Calculated properties

At the PBEsol level, Hf<sub>2</sub>RuV (P4/mmm) (remark: not the ground state) shows a total magnetic moment per atom of 0.14 μ_B/atom.
At the PBEsol+SOC level, α-Mn<sub>2</sub>O<sub>3</sub> (Ia-3) shows a total magnetic moment per atom of 1.60 μ_B/atom.